PBEsol+DMFT gives the Ir_Co^{×} defect (next to 4 Si) in IrCo3Si2 (Pmc21, no. 26) (simulation box of 24 atoms) a largest lasting moment of a d shell in the paramagnet of 0.437 μB and a largest instantaneous moment of a d shell of 1.448 μB.
PBEsol+DMFT predicts that V substituting for Ta (site 1 of 2) in 4Hb-TaS2 (P63/mmc) (1 in 12) has a largest lasting moment of a d shell in the paramagnet of 1.945 μB and a largest instantaneous moment of a d shell of 2.439 μB.